PBEsol run on trigonal Te, neutral vacancy (V_Te), 27-atom cell, μi = μi(pure element) (remark: doubtful) finished: E_form = 0.7 eV [measured: Te (P3121): vacancy formation energy = 0.8 eV (single crystal, approximate, from quenched-in acceptor concentration attributed to vacancies, quenching)]
optB86b-vdW run on monoclinic In3Ga3As4Sb2 (Pm, No. 6), neutral gallium on the antimony site (Ga_Sb) (next to 1 Ga and 3 In), 24-atom cell, μi = μi(pure element) (remark: doubtful: it includes the strain energy of another functional's geometry) finished: E_form = 0.6 eV
r²SCAN run on monoclinic SrIr4Zn8 intermetallic (C2/m, No. 12), neutral nitrogen interstitial (N_i), 26-atom cell, μi = μi(pure element) finished: E_form = 1.4 eV
r2SCAN+D4 run on tetragonal beryllium hydride (BeH2) (I-42d, No. 122), neutral beryllium vacancy (V_Be), 48-atom supercell, Be-rich conditions (remark: doubtful: it includes the strain energy of another functional's geometry) finished: E_form = 2.5 eV
PET-OMAD-S (machine-learned potential) run on tetragonal MgV2Ga4 intermetallic (I4/mmm, No. 139), neutral gallium vacancy (Vac_Ga), 28-atom cell, μi = μi(pure element) finished: E_form = 1.5 eV
PET-OMat-S (machine-learned potential) run on tetragonal NbRh2Cu intermetallic (P4/mmm, No. 123), neutral niobium on the copper site (Nb_Cu), 32-atom cell, μi = μi(pure element) finished: E_form = 0.3 eV
PBEsol run on tetragonal YNi12 intermetallic (I4/mmm, No. 139), neutral hydrogen interstitial (H_i), 26-atom cell, μi = μi(pure element) finished: E_form = -0.5 eV
PBEsol run on PdCuAl2 (P4/mmm), neutral Cu vacancy, 32-atom cell, from the pure elements finished: E_form = 0.5 eV